optB86b-vdW run on BiCl (P-3m1) finished: calculated density = 5.05 g cm⁻³, energy relative to competing phases = 286 meV per atom, DOS at EF = 0.01 per eV per atom
vdW-DF3-opt2 run on alpha-GaGeTe finished: calculated density = 5.32 g cm⁻³, energy relative to competing phases = 1 meV per atom, DOS at EF = 0.01 per eV per atom; vs measured: density = 5.3 g/cm³ (rhombohedral, directly measured, below X-ray density)
r2SCAN+U run on Ga3MoO6 (P2_1/m) finished: calculated density = 5.93 g cm⁻³, energy relative to competing phases = 6 meV per atom
r²SCAN run on Ti2CrSn4 (C2/c) finished: calculated density = 7.24 g cm⁻³, energy relative to competing phases = 33 meV per atom, cohesive energy = 3.88 eV/atom, DOS at EF = 0.45 per eV per atom
r²SCAN run on CrMn2Pd (I4/mmm) finished: calculated density = 7.57 g cm⁻³, energy relative to competing phases = 16 meV per atom, cohesive energy = 3.77 eV/atom, DOS at EF = 0.39 per eV per atom
r²SCAN run on LiLaGe (P6_3mc) finished: calculated density = 5.12 g cm⁻³, energy relative to competing phases = 12 meV per atom, cohesive energy = 3.90 eV/atom, DOS at EF = 0.06 per eV per atom
r2SCAN+rVV10 run on Sm2NiGeRu2O12 (P312) finished: calculated density = 6.32 g cm⁻³
r2SCAN+U+rVV10 run on V2WO7 (P2_1) finished: calculated density = 6.13 g cm⁻³, energy relative to competing phases = 37 meV per atom; vs measured: V2WO7 (monoclinic, C2): density = 5.41 g/cm³ (directly measured, not X-ray)
r²SCAN run on AgGeF3 (P2_1/c) finished: calculated density = 4.80 g cm⁻³, energy relative to competing phases = 26 meV per atom, cohesive energy = 3.80 eV/atom
r²SCAN run on Tb2ScGe2 (P4/mbm) finished: calculated density = 7.35 g cm⁻³, energy relative to competing phases = 25 meV per atom, DOS at EF = 0.57 per eV per atom
r2SCAN+rVV10 run on InGaGe2Te (Imma) finished: calculated density = 5.45 g cm⁻³, cohesive energy = 3.38 eV/atom, DOS at EF = 0.054 per eV per atom
r²SCAN run on Ti4VO5 (C2/m) finished: calculated density = 5.04 g cm⁻³, energy relative to competing phases = 33 meV per atom, cohesive energy = 6.44 eV/atom, DOS at EF = 0.20 per eV per atom